atomic I adsorbed on Si-terminated CoSi2(111) precovered with 7.2 I per nm², 1.12 nm² cell; RPBE//rev-vdW-DF2 (remark: the same calculation in rev-vdW-DF2 missed its lab check on clean surfaces); adsorption energy, with more negative values meaning stronger binding -1.06 eV; E_ads − E_ads(clean surface), positive if weaker 0.91 eV